DFT results

Formula; Space group; System; Functional; Result
cubic MnZr3O; Pm-3m, cubic; uniaxial [110] strain of -1%; r2SCAN+rVV10; "average DOS within approximately ±0.2 eV of the Fermi level 0.707 states/eV per atom; DOS spin polarization near E_F -31.06 %; maximum local spin moment 4.076 μB; strain energy 0.850 meV per atom; uniaxial stress (tension positive) -1.534 GPa"
orthorhombic AlAgZr2; Pmm2, orthorhombic; -; TM; "average DOS within approximately ±0.2 eV of the Fermi level 0.734 states/eV per atom; Fermi velocity averaged over the Fermi surface 3.044 10⁵ m/s"
orthorhombic Al4Cu2Ir; Cmmm, orthorhombic; -; r2SCAN; average DOS within approximately ±0.2 eV of the Fermi level 0.221 states/eV per atom
cubic PdZr6Sb; Pm-3, cubic; -; rSCAN; average DOS within approximately ±0.2 eV of the Fermi level 0.819 states/eV per atom
hexagonal InHf2N; P6_3/mmc, hexagonal; +2% equibiaxial strain in (11-20); HSE06; "average DOS within approximately ±0.2 eV of the Fermi level 0.309 states/eV per atom; strain energy 12.59 meV per atom; avg. in-plane stress (+ = tension) 5.971 GPa"
rhombohedral PtTi4; R-3m, rhombohedral; -; HSE06; average DOS within approximately ±0.2 eV of the Fermi level 0.847 states/eV per atom
cubic BiPtMgLi; F-43m, cubic; -; r2SCAN; "average DOS within approximately ±0.2 eV of the Fermi level 0.166 states/eV per atom; Fermi velocity averaged over the Fermi surface 7.023 10⁵ m/s; polycrystalline shear modulus in the Voigt-Reuss-Hill approximation 20.65 GPa; VRH-averaged elastic modulus E 57.19 GPa; C11 95.85 GPa; C12 75.83 GPa"
tetragonal CuAg2W; I4/mmm, tetragonal; at the lattice parameters of WRh2Cu; HSE06; "average DOS within approximately ±0.2 eV of the Fermi level 0.478 states/eV per atom; Fermi velocity averaged over the Fermi surface 4.577 10⁵ m/s"